Simulation summary

| compound | symmetry | case | theory | remark | result |
|---|---|---|---|---|---|
| hexagonal Zr₅Pt₃ | P6₃/mcm, hexagonal | Hf substitutional on Zr (8-fold site), 1 in 20 | r²SCAN | - | D(E) averaged from about 0.4 eV below to about 0.4 eV above E_F 0.931 states/eV per atom |
| tetragonal Y₅Ir₄Pd | P4/mmm, tetragonal | neutral Ir vacancy defect (site 1 of 2), 40-atom cell | GGA-PBEsol | - | D(E) averaged from about 0.4 eV below to about 0.4 eV above E_F 0.528 states/eV per atom |
| trigonal Al₄N₂PAs | P3m1, trigonal | C substitutional on As, 1 in 4 | OFR2 | - | D(E) averaged from about 0.4 eV below to about 0.4 eV above E_F 0.098 states/eV per atom |
| cubic AuInSn | F4̄3m, cubic | neutral In antisite on the Au site, 24-atom cell | WC | doubtful | D(E) averaged from about 0.4 eV below to about 0.4 eV above E_F 0.366 states/eV per atom |
| orthorhombic Ti₂Ru | Fmmm, orthorhombic | - | r²SCAN | - | D(E) averaged from about 0.4 eV below to about 0.4 eV above E_F 0.972 states/eV per atom |
| cubic Cr₂GaSe₄ | Fd3̄m, cubic | neutral Ar interstitial defect, 28-atom cell | r²SCAN | - | D(E) averaged from about 0.4 eV below to about 0.4 eV above E_F 0.227 states/eV per atom; spin polarization near the Fermi level 66.56 %; M_tot per cell 25.41 μB; maximum site-projected spin moment 3.273 μB |
| orthorhombic YNi₃AlTl | Imma, orthorhombic | - | r²SCAN | - | D(E) averaged from about 0.4 eV below to about 0.4 eV above E_F 0.776 states/eV per atom; excess enthalpy over a mechanical mixture of Cmmm YNi₃Al₂ and Cmmm YNi₃Tl₂ 9.503 meV per atom |
| tetragonal CaCu₂AlS₄ | I4̄2m, tetragonal | neutral Al vacancy defect, 32-atom cell | HSE | - | D(E) averaged from about 0.4 eV below to about 0.4 eV above E_F 0.355 states/eV per atom |
| rhombohedral Mg₄ZrNb₃N₈ | R3̄m, rhombohedral | neutral interstitial N, 32-atom cell | GGA-PBEsol | - | D(E) averaged from about 0.4 eV below to about 0.4 eV above E_F 0.264 states/eV per atom |
| Ba2Ag3ZnAl4 | P-4m2 | - | HSE03 | - | D(E) averaged from about 0.4 eV below to about 0.4 eV above E_F 0.557 states/eV per atom |
| tetragonal ordered Hf₀.₅Ti₁.₅P | I4mm, tetragonal | - | vdW-DF3-opt2 | - | D(E) averaged from about 0.4 eV below to about 0.4 eV above E_F 0.619 states/eV per atom |
| tetragonal Hf₂CoNi₃Si₄ | P4̄m2, tetragonal | - | MS-PBEl | - | D(E) averaged from about 0.4 eV below to about 0.4 eV above E_F 0.499 states/eV per atom; spin polarization near the Fermi level 9.12 %; maximum site-projected spin moment 0.766 μB |
| rhombohedral YRh₂PdGa₄ | R3̄m, rhombohedral | neutral Ga vacancy defect (10-fold site), 32-atom cell | r2SCAN+D3(BJ) | - | D(E) averaged from about 0.4 eV below to about 0.4 eV above E_F 0.398 states/eV per atom |
| monoclinic Sc₆FeZn₅ | C2/m, monoclinic | Lu substitutional on Sc (next to 1 Fe, 6 Sc and 7 Zn), 1 in 12 | r²SCAN | - | D(E) averaged from about 0.4 eV below to about 0.4 eV above E_F 0.609 states/eV per atom |
| Sc3GaO | Pm-3m | neutral O vacancy, 40-atom cell | HSE | - | D(E) averaged from about 0.4 eV below to about 0.4 eV above E_F 0.577 states/eV per atom |
| trigonal AuCuIn₂Sn₄ | P3m1, trigonal | neutral In antisite on the Cu site, 32-atom cell | HSE | doubtful: the cell, or its vacuum, may be too small for this result | D(E) averaged from about 0.4 eV below to about 0.4 eV above E_F 0.359 states/eV per atom |
| Pd2Ni12Ge7 | P-6 | neutral Pd vacancy (site 1 of 2), 42-atom cell | optB88-vdW | - | D(E) averaged from about 0.4 eV below to about 0.4 eV above E_F 0.444 states/eV per atom |
| trigonal Zr₁₀Si₇ | P3̄1m, trigonal | - | BEEF-vdW | - | D(E) averaged from about 0.4 eV below to about 0.4 eV above E_F 0.625 states/eV per atom |
| tetragonal Ba₂TiRuO₆ | P4/mmm, tetragonal | neutral interstitial O, 30-atom cell | r²SCAN | - | D(E) averaged from about 0.4 eV below to about 0.4 eV above E_F 0.151 states/eV per atom; spin polarization near the Fermi level -60.67 %; M_tot per cell 6.072 μB; maximum site-projected spin moment 1.275 μB |
| Ti5V8 | R-3m | neutral V vacancy (12-fold site), 52-atom cell | LDA | - | D(E) averaged from about 0.4 eV below to about 0.4 eV above E_F 1.476 states/eV per atom |
| infinite-layer SrCuO₂ | - | La substitutional on Sr, 1 in 8 | HSE | - | D(E) averaged from about 0.4 eV below to about 0.4 eV above E_F 0.130 states/eV per atom |
| Sc4InC2S | P-6m2 | neutral S-on-In antisite, 32-atom cell | vdW-DF-C09 | - | D(E) averaged from about 0.4 eV below to about 0.4 eV above E_F 0.306 states/eV per atom |
| tetragonal TiIr₂Cu | P4/mmm, tetragonal | - | GGA-PBEsol | - | D(E) averaged from about 0.4 eV below to about 0.4 eV above E_F 0.715 states/eV per atom |
| rhombohedral Hf₃ZrCN₂ | R3m, rhombohedral | - | GGA-PBEsol | - | D(E) averaged from about 0.4 eV below to about 0.4 eV above E_F 0.475 states/eV per atom |